At the r2SCAN+D3(BJ) level, ZrS2 (zirconium disulfide) (space group P63mc) (+3% uniaxial strain along [11-20]) shows an E_strain of 8.108 meV/atom and a uniaxial normal stress (compression negative) of 3.691 GPa.
At the SevenNet-l3i5 (machine-learned potential) level, Cu3PSe4 (space group P-43m) (-0.5% biaxial strain in the (001) plane) shows an E_strain of 0.171 meV/atom and a mean in-plane stress σ_∥ (positive = tensile) of -0.264 GPa.
At the LDA level, CNH6F (space group R3m) (+1.5% biaxial strain in the (0001) plane) shows an E_strain of 0.460 meV/atom and a mean in-plane stress σ_∥ (positive = tensile) of 0.740 GPa.
At the optB86b-vdW level, rhombohedral barium titanate (+2.25% uniaxial strain along [11-20], other dimensions held) shows an E_strain of 4.595 meV/atom and a uniaxial normal stress (compression negative) of 5.399 GPa.
At the PBEsol level, AgAlO2 (space group P63/mmc) (+2% biaxial strain in the (0001) plane) shows an E_strain of 8.987 meV/atom and a mean in-plane stress σ_∥ (positive = tensile) of 6.642 GPa.
At the PET-OMAD-S (machine-learned potential) level, Ge3Ti2Zn (space group Amm2) (+2% biaxial strain in the (100) plane) shows an E_strain of 6.511 meV/atom and a mean in-plane stress σ_∥ (positive = tensile) of 3.251 GPa.
According to PET-MAD-S 1.6 (machine-learned potential), GePb4Sn3 (space group Cmm2) (+3.6% uniaxial strain along [001]) has an E_strain of 4.342 meV/atom and a uniaxial normal stress (compression negative) of 1.076 GPa.
According to PBEsol, MgS3Zn2 (space group P3m1) (+1% biaxial strain in the (0001) plane, other dimensions held) has an E_strain of 1.480 meV/atom and a mean in-plane stress σ_∥ (positive = tensile) of 1.599 GPa.
According to LDA, AgCNO (space group Cmcm) (+2% biaxial strain in the (100) plane) (remark: doubtful: it relaxed to a cell whose proportions differ from the given one's by over 8%) has an E_strain of 2.265 meV/atom and a mean in-plane stress σ_∥ (positive = tensile) of 1.542 GPa.
At the PET-OMat-S (machine-learned potential) level, Br6IrLiRb2 (space group P-3m1) (+2.4% biaxial strain in the (11-20) plane, other dimensions held) shows an E_strain of 2.148 meV/atom and a mean in-plane stress σ_∥ (positive = tensile) of 0.385 GPa.
At the PET-OMat-S+D3(BJ) (machine-learned potential) level, brookite titanium dioxide (space group Pbca) (-0.8% uniaxial strain along [001]) shows an E_strain of 0.460 meV/atom and a uniaxial normal stress (compression negative) of -1.577 GPa.
According to PBEsol, Mg2Cd3S3Te2 (space group R3m) (+1.6% uniaxial strain along [11-20], other dimensions held) has an E_strain of 1.603 meV/atom and a uniaxial normal stress (compression negative) of 1.153 GPa.
At the LDA level, 4H-zinc sulfide (-0.5% uniaxial strain along [0001]) shows an E_strain of 0.259 meV/atom and a uniaxial normal stress (compression negative) of -0.666 GPa.
According to PBEsol, zinc-blende boron phosphide (+4.5% shear strain between [001] and [110]) has an E_strain of 13.73 meV/atom and a shearing stress of 8.464 GPa.
According to r2SCAN, LiIn2SbTe2 (space group I-4m2) (+0.75% biaxial strain in the (110) plane) has an E_strain of 0.459 meV/atom and a mean in-plane stress σ_∥ (positive = tensile) of 0.285 GPa.
According to PBEsol, Ba2LaO6Ta (space group R-3) (-3% biaxial strain in the (0001) plane) has an E_strain of 18.54 meV/atom and a mean in-plane stress σ_∥ (positive = tensile) of -5.633 GPa.
At the PET-OMat-S (machine-learned potential) level, WC-type niobium nitride (space group P-6m2) (-1% uniaxial strain along [11-20]) shows an E_strain of 1.740 meV/atom and a uniaxial normal stress (compression negative) of -5.118 GPa.
According to N12, fluorite calcium fluoride (+3% biaxial strain in the (110) plane, other dimensions held) has an E_strain of 10.89 meV/atom and a mean in-plane stress σ_∥ (positive = tensile) of 5.123 GPa.
At the PBEsol level, CuAu-ordered GaInP2 (-0.5% uniaxial strain along [001]) shows an E_strain of 0.135 meV/atom and a uniaxial normal stress (compression negative) of -0.367 GPa.
According to r2SCAN, Cu2I4Zn (space group I-42m) (+2% uniaxial strain along [100], other dimensions held) has an E_strain of 1.261 meV/atom and a uniaxial normal stress (compression negative) of 0.630 GPa.
At the PBEsol level, Sn6STe5 (space group P-3m1) (-4.5% biaxial strain in the (10-10) plane, other dimensions held) shows an E_strain of 48.54 meV/atom and a mean in-plane stress σ_∥ (positive = tensile) of -6.474 GPa.
According to r2SCAN, AuC2Rb (space group P4/mmm) (-4.5% uniaxial strain along [001], other dimensions held) has an E_strain of 76.23 meV/atom and a uniaxial normal stress (compression negative) of -22.50 GPa.
At the r2SCAN level, AuCsF6Rb (space group Cm) (+3% biaxial strain in the (010) plane, other dimensions held) shows an E_strain of 4.882 meV/atom and a mean in-plane stress σ_∥ (positive = tensile) of 1.263 GPa.
At the PBEsol level, MgCN2 (magnesium cyanamide) (space group R-3m) (-2.4% uniaxial strain along [11-20]) shows an E_strain of 2.646 meV/atom and a uniaxial normal stress (compression negative) of -3.155 GPa.
At the SCAN+rVV10 level, γ-triphosphorus pentanitride (space group Imm2) (-1% uniaxial strain along [100]) shows an E_strain of 2.427 meV/atom and a uniaxial normal stress (compression negative) of -9.336 GPa.
At the r2SCAN level, GeO2 (germanium dioxide) (space group Ima2) (-1% uniaxial strain along [100]) shows an E_strain of 0.273 meV/atom and a uniaxial normal stress (compression negative) of -0.440 GPa.
At the PET-OMat-S (machine-learned potential) level, AlGa3N4 (space group R3m) (-0.8% uniaxial strain along [11-20]) shows an E_strain of 0.643 meV/atom and a uniaxial normal stress (compression negative) of -2.299 GPa.
According to PET-OMAD-S+D3(BJ) (machine-learned potential), stishovite (silica) (-1% uniaxial strain along [100]) has an E_strain of 0.718 meV/atom and a uniaxial normal stress (compression negative) of -3.198 GPa.
According to r2SCAN, InLaTe2 (space group R3m) (+2% uniaxial strain along [11-20]) has an E_strain of 1.447 meV/atom and a uniaxial normal stress (compression negative) of 0.601 GPa.
At the rigid-ion Morse (force field) level, rock-salt barium oxide (space group Fm-3m) (+1% biaxial strain in the (001) plane) shows an E_strain of 1.877 meV/atom and a mean in-plane stress σ_∥ (positive = tensile) of 1.405 GPa.
According to PBEsol, CsF6KZr (space group P312) (-4.5% biaxial strain in the (10-10) plane, other dimensions held) has an E_strain of 11.29 meV/atom and a mean in-plane stress σ_∥ (positive = tensile) of -1.921 GPa.
According to LDA, S (sulfur) (space group P3221) (+0.75% uniaxial strain along [0001]) (remark: doubtful: it relaxed to a cell whose proportions differ from the given one's by over 8%) has an E_strain of 0.531 meV/atom and a uniaxial normal stress (compression negative) of 1.061 GPa.